Computed values

| Formula | Symmetry | Functional | Result | lab value |
|---|---|---|---|---|
| SnTiCa₂O₆ | Fm3̄m | HISS | shear modulus (Hill average) 94.24 GPa; Young's modulus (Hill average) 244.2 GPa; elastic constant C11 371.3 GPa; elastic constant C12 112.8 GPa; elastic constant C44 76.14 GPa; highest zone-centre vibration of the computed cell 933.8 cm⁻¹ | - |
| Lu4PAsBi2 | P2/m | PET-OMat-S (machine-learned potential) | shear modulus (Hill average) 38.29 GPa; Young's modulus (Hill average) 97.22 GPa; Poisson's ratio (Hill average) 0.270; longitudinal speed of sound in a polycrystal 3.515 km/s; transverse speed of sound in a polycrystal 1.975 km/s; elastic Debye temperature 221.2 K | - |
| Sc3In2GaN6 | P3m1 | PET-MAD-S 1.6 (machine-learned potential) | shear modulus (Hill average) 50.93 GPa; Young's modulus (Hill average) 136.2 GPa; elastic constant C11 226.3 GPa; elastic constant C12 113.7 GPa; elastic constant C13 108.9 GPa; elastic constant C33 158.8 GPa | - |
| Mo | Im3̄m | PET-OMAD-S (machine-learned potential) | shear modulus (Hill average) 92.32 GPa; Young's modulus (Hill average) 247.5 GPa; elastic constant C11 425.0 GPa; elastic constant C12 175.3 GPa; elastic constant C44 75.31 GPa; Poisson's ratio (Hill average) 0.341 | shear modulus 120 GPa (polycrystal, arc-cast), Young's modulus 324 GPa (wire), C11 450 GPa (bcc), C12 176 GPa (bcc, single crystal, 298 K), C44 109.2 GPa (single crystal, 273 K), Poisson's ratio 0.307 |
| AlGaZn₃S₆ | R3m | MACE-MPA-0 (machine-learned potential) | shear modulus (Hill average) 27.93 GPa; Young's modulus (Hill average) 73.79 GPa; elastic constant C11 114.2 GPa; elastic constant C12 55.81 GPa; elastic constant C13 41.39 GPa; elastic constant C33 113.6 GPa | - |
| Pt₇AgGe₂ | Cm | PBEsol | shear modulus (Hill average) 55.86 GPa; Young's modulus (Hill average) 153.9 GPa; Poisson's ratio (Hill average) 0.378; longitudinal speed of sound in a polycrystal 4.117 km/s; transverse speed of sound in a polycrystal 1.826 km/s; elastic Debye temperature 243.2 K | - |
| osbornite (TiN) | - | PET-OMAD-S (machine-learned potential) | shear modulus (Hill average) 166.3 GPa; Young's modulus (Hill average) 417.1 GPa; elastic constant C11 594.8 GPa; elastic constant C12 126.8 GPa; elastic constant C44 131.9 GPa; Poisson's ratio (Hill average) 0.254 | shear modulus 210 GPa (polycrystal, 298 K), Young's modulus 350 GPa, C11 631 GPa (cubic), C12 171 GPa (cubic), C44 163 GPa (cubic), Poisson's ratio 0.22 (ceramic) |
| PdFrH | Cmcm | PET-MAD-S 1.6 (machine-learned potential) | shear modulus (Hill average) 5.33 GPa; Young's modulus (Hill average) 14.57 GPa; Poisson's ratio (Hill average) 0.366; longitudinal speed of sound in a polycrystal 1.962 km/s; transverse speed of sound in a polycrystal 0.903 km/s; elastic Debye temperature 99.81 K | - |
| Ag₂CaSr | Fm3̄m | PET-MAD-S 1.6 (machine-learned potential) | shear modulus (Hill average) 15.76 GPa; Young's modulus (Hill average) 41.68 GPa; elastic constant C11 57.93 GPa; elastic constant C12 29.58 GPa; elastic constant C44 16.92 GPa; Poisson's ratio (Hill average) 0.322 | - |
| TiRu2RhAl2 | Cmmm | MACE-MPA-0 (machine-learned potential) | shear modulus (Hill average) 120.4 GPa; Young's modulus (Hill average) 306.0 GPa; Poisson's ratio (Hill average) 0.271; longitudinal speed of sound in a polycrystal 6.877 km/s; transverse speed of sound in a polycrystal 3.855 km/s; elastic Debye temperature 531.3 K | - |
| Zr3ScV4Ge4 | I4mm | PET-MAD-S 1.6 (machine-learned potential) | shear modulus (Hill average) 39.82 GPa; Young's modulus (Hill average) 108.3 GPa; elastic constant C11 268.8 GPa; elastic constant C12 35.96 GPa; elastic constant C13 74.68 GPa; elastic constant C33 255.7 GPa | - |
| Zn₃MgHg₂S₆ | Cm | MACE-MPA-0 (machine-learned potential) | shear modulus (Hill average) 22.11 GPa; Young's modulus (Hill average) 59.01 GPa; highest zone-centre vibration of the computed cell 322.7 cm⁻¹; energy of mixing from HgZn2S3 and HgMg2S3 in the R3m structure 2.639 meV/atom; Poisson's ratio (Hill average) 0.335; longitudinal speed of sound in a polycrystal 4.252 km/s | - |
| ZnHgMg₂Te₂Se₂ | Pmm2 | PBEsol | shear modulus (Hill average) 15.48 GPa; Young's modulus (Hill average) 41.70 GPa; highest zone-centre vibration of the computed cell 275.7 cm⁻¹; energy of mixing from Mg2HgZnTe4 and Mg2HgZnSe4 in the Pmm2 structure 16.36 meV/atom; Poisson's ratio (Hill average) 0.347; longitudinal speed of sound in a polycrystal 3.555 km/s | - |
| Ga2TeS | C2/m | rVV10 | shear modulus (Hill average) 14.59 GPa; Young's modulus (Hill average) 37.23 GPa; highest zone-centre vibration of the computed cell 307.7 cm⁻¹; Poisson's ratio (Hill average) 0.276 | - |
| Cu₂SrGeS₃Se | P1 | PET-OMat-S+D3(BJ) (machine-learned potential) | shear modulus (Hill average) 19.49 GPa; Young's modulus (Hill average) 51.12 GPa; highest zone-centre vibration of the computed cell 395.2 cm⁻¹; Poisson's ratio (Hill average) 0.311; longitudinal speed of sound in a polycrystal 3.930 km/s; transverse speed of sound in a polycrystal 2.057 km/s | - |
| LaHI₂ | P6₃/mmc | optB88-vdW | shear modulus (Hill average) 14.66 GPa; Young's modulus (Hill average) 36.67 GPa; elastic constant C11 68.48 GPa; elastic constant C12 17.73 GPa; elastic constant C13 9.37 GPa | - |